Computed values

| Formula | Symmetry | Case | Theory | Remark | E_f [eV] |
|---|---|---|---|---|---|
| Ta5NbN6 | Pm, No. 6 | neutral N-site vacancy (site 1 of 6), 24 atoms per supercell, pure elements as reference | PBEsol | - | 3.53 |
| SiC (carborundum) | I-4m2, No. 119 | neutral interstitial Li, Si-rich chemical potentials, 32 atoms per supercell, biaxial ε_∥ = +1% in (001) | r2SCAN+D4 | doubtful: it includes the strain energy of another functional's geometry | 1.92 |
| Na2ZnS2 | Ibam, No. 72 | neutral S-site vacancy, 30 atoms per supercell, pure elements as reference | r2SCAN | doubtful: it includes the strain energy of another functional's geometry | 3.47 |
| Ge2SiN4 | R3m, No. 160 | neutral Si-site vacancy (4-fold site), 28 atoms per supercell, pure elements as reference | LAK | doubtful: it includes the strain energy of another functional's geometry | 9.31 |
| cubic Laves phase yttrium dialuminide | - | neutral Y-site vacancy, 24-atom cell, Al-rich growth conditions | r2SCAN | - | 0.43 |
| Mg2Ag3In3 | P-6m2, No. 187 | neutral Mg-site vacancy (site 1 of 2), 24 atoms per supercell, pure elements as reference | PBE | - | 0.13 |
| FeCo2Ni | I-4m2 | neutral Co vacancy (site 1 of 2), 32-atom cell, from the pure elements | PBE | doubtful: it includes the strain energy of another functional's geometry | 1.65 |
| GeSi3O8 | Cmmm, No. 65 | neutral Si-site vacancy (site 2 of 2), 24 atoms per supercell, pure elements as reference | PBEsol | - | 14.21 |
| YGe2InTe5 | P3m1 | neutral Te vacancy (next to 3 Ge and 3 Y), 36-atom cell, from the pure elements | vdW-DF-cx | doubtful: it includes the strain energy of another functional's geometry | 2.76 |
| TaNbO5 | Pm, No. 6 | neutral Ta-site vacancy, 28 atoms per supercell, pure elements as reference | LDA | doubtful: it includes the strain energy of another functional's geometry | 18.69 |
| ZrNbCN | R3m, No. 160 | neutral C on the N site, 28 atoms per supercell, pure elements as reference | r2SCAN | - | 1.42 |
| BaPbZr2O6 | Amm2, No. 38 | neutral Ba interstitial, 30 atoms per supercell, pure elements as reference | PBEsol | doubtful | 1.75 |
| Rh | Fm-3m | neutral N interstitial, 27-atom cell, from the pure elements | MACE-MPA-0 (machine-learned potential) | - | 1.51 |
| Sc2GaAlO6 | R3, No. 146 | neutral Ga on the Sc site (site 1 of 2), 40 atoms per supercell, pure elements as reference | PBEsol | - | 4.08 |
| Ti2CN | P4/mmm, No. 123 | neutral Ti-site vacancy (next to 2 C and 4 N), 32 atoms per supercell, pure elements as reference | PBEsol | - | 5.68 |
| GeS | R3m | neutral Ge vacancy, 32-atom cell, S-rich | PBEsol | doubtful | -0.04 |
| WMoSSe3 | P3m1, No. 156 | neutral Mo-site vacancy, 24 atoms per supercell, pure elements as reference | PBE+D3(BJ) | - | 5.21 |
| RbLuS2 | R-3m, No. 166 | neutral S interstitial, 28 atoms per supercell, pure elements as reference | MACE-MPA-0 (machine-learned potential) | - | 1.33 |
| HfZr2TaS8 | - | neutral S vacancy (site 2 of 4) in a sheet, 24-atom cell, from the pure elements | PBE | doubtful: it includes the strain energy of another functional's geometry | 2.91 |
| SnMgTiTe4 | - | neutral Sn on the Mg site in a sheet, 28 atoms per supercell, pure elements as reference | r2SCAN | doubtful: it includes the strain energy of another functional's geometry | 0.71 |
| CrTaO4 | Cmmm | neutral Ta vacancy, 24-atom cell, from the pure elements | PBEsol | - | 8.35 |
| galena (PbS) | Fm-3m | neutral Li interstitial, 32-atom cell, Pb-rich | PBEsol | - | -0.43 |
| CrHf2CN2 | P3m1 | neutral Cr-on-Hf antisite (next to 3 C and 3 N), 24-atom cell, from the pure elements | r2SCAN | doubtful: it includes the strain energy of another functional's geometry | 3.74 |
| Zn3Al2SnO8 | Cm | neutral H interstitial, 28-atom cell, from the pure elements | PBEsol | - | 1.25 |
| GeSb2Te4 | R3m | neutral Sb vacancy (site 2 of 2), 28-atom cell, from the pure elements | MACE-MPA-0 (machine-learned potential) | doubtful: it includes the strain energy of another functional's geometry | 0.42 |
| InP (indium monophosphide) | - | neutral In-site vacancy, 32-atom cell, In-rich growth conditions | LDA | doubtful: it includes the strain energy of another functional's geometry | 4.65 |
| ZrTi2N3 | P-3m1 | neutral Zr-on-Ti antisite, 24-atom cell, from the pure elements | r2SCAN | doubtful: it includes the strain energy of another functional's geometry | 0.16 |
| Bi4S3Te3 | P-1, No. 2 | neutral S-site vacancy (6-fold site), 30 atoms per supercell, pure elements as reference | MACE-MPA-0+D3(BJ) (machine-learned potential) | - | 2.07 |
| Ir3Te4Se4 | P-1 | neutral Se interstitial, 33-atom cell, from the pure elements | r2SCAN | doubtful: it includes the strain energy of another functional's geometry | 3.61 |
| In3AlP3Sb | R3m, No. 160 | neutral P on the Al site, 32 atoms per supercell, pure elements as reference | r2SCAN | doubtful | 2.75 |
| Cu2InGaS4 | I-4, No. 82 | neutral In-site vacancy, 32 atoms per supercell, pure elements as reference | PBEsol | doubtful: it includes the strain energy of another functional's geometry | 3.16 |
| AlGa2N3 | Imm2 | neutral Al vacancy, 30-atom cell, from the pure elements | r2SCAN | - | 9.40 |